Compound & Functional & Remark & log10(k∞,max/s⁻¹) at 200 °C & log10(k∞,max/s⁻¹) at 300 °C & log10(k∞,max/s⁻¹) at 400 °C \\
\hline
gas-phase reaction SrMe2 → SrMe + Me & a collision-limit estimate on PBE0-D3(BJ) & not checked against measurements & -4.2 & -0.6 & 1.9 \\
gas-phase reaction Zr(MeCp)(OH)3 → Zr(MeCp)(OH)2 + OH & a collision-limit estimate on PBE0-D3(BJ) & not checked against measurements & -34.6 & -25.5 & -19.1 \\
gas-phase reaction Ga(OtBu)3 → Ga(OtBu)2 + OtBu & a collision-limit estimate on PBE0-D3(BJ) & not checked against measurements & -18.8 & -11.9 & -7.0 \\
gas-phase reaction HfMeCl3 → HfCl3 + Me & a collision-limit estimate on PBE0-D3(BJ) & not checked against measurements & -17.3 & -11.2 & -7.0 \\
gas-phase reaction Ti(OH)(OMe)3 → Ti(OMe)3 + OH & a collision-limit estimate on PBE0-D3(BJ) & not checked against measurements & -27.7 & -19.5 & -13.8 \\
the gas-phase reaction W(NtBu)2I2 → W(NtBu)2I + I & a collision-limit estimate on r²SCAN-D4//PBE0-D3(BJ) & not checked against measurements & -17.0 & -10.9 & -6.6 \\
the gas-phase reaction SiMe3(OSiH3) → SiMe3 + OSiH3 & a collision-limit estimate on PBE0-D3(BJ) & not checked against measurements & -41.1 & -30.7 & -23.3 \\
gas-phase reaction Sn(NH2)(NMe2)3 → Sn(NMe2)3 + NH2 & a collision-limit estimate on PBE0-D3(BJ) & not checked against measurements & -11.8 & -6.6 & -2.9 \\
gas-phase reaction Zr(NMe2)3(OH) → Zr(NMe2)3 + OH & a collision-limit estimate on CCSD(T)//PBE0-D3(BJ) & not checked against measurements & -41.9 & -31.7 & -24.6 \\
the gas-phase reaction SiF3Cl → SiF2Cl + F & a collision-limit estimate on ωB97M(2)//PBE0-D3(BJ) & not checked against measurements & -55.4 & -42.6 & -33.6 \\
the gas-phase reaction Sn(NH2)4 → Sn(NH2)3 + NH2 & a collision-limit estimate on r²SCAN-D4//PBE0-D3(BJ) & not checked against measurements & -11.3 & -6.1 & -2.5 \\
the gas-phase reaction Ti(C5Me5)H3 → Ti(C5Me5)H2 + H & a collision-limit estimate on PBE0-D3(BJ) & not checked against measurements; a structure keeps a stray imaginary mode & -7.0 & -2.5 & 0.6 \\